compound, symmetry, system, method, remark, result
Ti5Nb3CN7, No. 8, "Zr_Ti (site 3 of 4), 1 of 10 replaced", optB88-vdW, -, DOS near E_F (about ±0.4 eV) 0.400 states/eV per atom
(100) Mg2V3O8 surface, No. 12, 4.9 Å thin film, DFT (PBEsol), -, surface energy γ 1.18 J/m2
MgLaPt4Al2, No. 166, "Ga_Al, 1 of 8 replaced", r2SCAN+SOC, -, DOS near E_F (about ±0.4 eV) 0.359 states/eV per atom
(010) MnFe3Co surface, No. 65, 9.9 Å thin film, HSE06 hybrid DFT, doubtful, WF 4.94 eV
Co3TlInO8, No. 8, -, PET-OMat-S (machine-learned potential), -, polycrystalline shear wave velocity 2.824 km/s; Debye temperature Θ_D from the average sound velocity 423.0 K
Mg2SiO4, No. 164, "Cu_Mg (site 2 of 2), 1 of 12 replaced", HSE06 hybrid DFT, -, "a 5.948 angstrom; length of lattice vector c 4.784 angstrom; ⟨d_NN⟩ (dopant site, 6-fold coordination) 2.092 angstrom; relative change in volume per atom 0.252 %"
Mg8PSe7, Cm, far pair, revPBE0, -, calculated E_LUMO − E_HOMO 2.188 eV; net spin magnetic moment per cell 2 μB; highest spin moment of any atom 0.501 μB
(001) Ba2TaO4 surface, No. 139, 6.6 Å thin film, r2SCAN meta-GGA, -, ⟨d_NN⟩ 2.251 angstrom; geometric slab thickness excluding atomic radii 4.103 angstrom; shortest interatomic distance 1.964 angstrom
CrP, No. 187, "S_P, 12.5% S substitution", r2SCAN meta-GGA, -, "a 3.078 angstrom; length of lattice vector c 2.965 angstrom; ⟨d_NN⟩ (dopant site, 6-fold coordination) 2.307 angstrom; relative change in volume per atom 0.286 %"
TaIrNi4, No. 216, -, r2SCAN meta-GGA, -, mass density 14.12 g/cm3; ⟨d_NN⟩ 2.456 angstrom; a 6.589 angstrom; average distance from Ni to its 6 nearest neighbors 2.329 angstrom
Hf2Nb2S7Te, Cm, "As substituting for S (site 2 of 7), 1 in 14", r2SCAN+D3(BJ), -, substitution energy 1.78 eV
ordered Sr0.5Ca0.5SnO3, No. 31, "Cl_O (site 4 of 4), 1 of 24 replaced", r2SCAN+rVV10, doubtful: it includes the strain energy of another functional's geometry, substitution energy 4.22 eV
ordered SrZnGe0.5Sn0.5, No. 187, "Si_Ge, 1 of 4 replaced", r2SCAN meta-GGA, -, DOS near E_F (about ±0.4 eV) 0.261 states/eV per atom
Zr2AuC, P63/mmc, -, optB88-vdW, -, DOS near E_F (about ±0.4 eV) 0.718 states/eV per atom
(101) Zr4Ru surface, No. 87, 12.1 Å thin film, optB88-vdW, -, DOS near E_F (about ±0.2 eV) 1.119 states/eV per atom
Ca2PtGe3, P6/mmm, "Si substituting for Ge, 1 in 12", HSE06 hybrid DFT, -, DOS near E_F (about ±0.4 eV) 0.201 states/eV per atom
MgCd6Te7, No. 8, -, PBEsol+D3(BJ), -, calculated largest energy gap near the Fermi level 0.847 eV; calculated E_LUMO − E_HOMO 0.847 eV
2H-NbS2, -, "I_S, 1 of 16 replaced", PBEsol+DMFT, -, max. long-lived d moment (PM state) 0.219 μB; maximum instantaneous local moment of a d shell 1.693 μB
(001) SrMgAu surface, No. 62, 8.9 Å thin film, DFT (PBEsol), -, surface energy γ 0.73 J/m2
CsTl3K4S4, No. 6, -, DFT (PBEsol), -, atomic volume 30.4 Å^3/atom
Au8Ga3Sn2, C2/m, "(100) surface, 20.0 Å film", HSE06 hybrid DFT, -, calculated VBM–CBM gap 0.00 eV
(110) AgIn4 surface, No. 139, 4.6 Å thin film, SCAN+rVV10, doubtful: it includes the strain energy of another functional's geometry, surface energy γ 0.60 J/m2
IrBi3O7, No. 63, "Se_Bi (4-fold site), 1 of 12 replaced", DFT (PBEsol), doubtful: the cell's symmetry or starting geometry may have kept it from a lower structure, "a 7.721 angstrom; lattice parameter b 10.56 angstrom; length of lattice vector c 7.415 angstrom; ⟨d_NN⟩ (dopant site, 4-fold coordination) 2.070 angstrom; relative change in volume per atom -1.130 %"
Ga4SiO8, C2/m, "(001) surface, 15.1 Å film", HSE06 hybrid DFT, -, calculated direct band gap 2.915 eV
(0001) Ni3AuBi8 surface, No. 148, 3.7 Å thin film, r2SCAN meta-GGA, -, surface energy γ 0.41 J/m2
Hf2SnSe6, No. 12, "V_Se[0] (next to 3 Hf), supercell size: 27 atoms", rVV10, -, DOS near E_F (about ±0.4 eV) 0.213 states/eV per atom
FeRh2Al3, No. 123, -, SevenNet-0 (machine-learned potential), -, atomic volume 13.0 Å^3/atom
C14 NbMn2, -, "V_Mn[0] (site 1 of 2), supercell size: 36 atoms", DFT-LDA, -, DOS near E_F (about ±0.4 eV) 1.436 states/eV per atom
SrRh2Zn2, No. 139, "Zn_Rh[0] (6-fold site), supercell size: 30 atoms", r2SCAN+SOC, -, DOS near E_F (about ±0.4 eV) 0.521 states/eV per atom
MnRuFeAl, No. 160, "Ru_Mn[0], supercell size: 32 atoms", TASK, -, DOS near E_F (about ±0.4 eV) 0.733 states/eV per atom; spin polarisation near the Fermi level -36.20 %; net spin magnetic moment per cell 16.17 μB; highest spin moment of any atom 3.722 μB
ZrWC2, P3, "Hf substituting for Zr (6-fold site), 1 in 9", r2SCAN+SOC, -, substitution energy -0.15 eV
CaGa4O7, No. 15, "C_O (site 2 of 4), 7.14% C substitution", LAK, -, net spin magnetic moment per cell 2 μB; highest spin moment of any atom 0.860 μB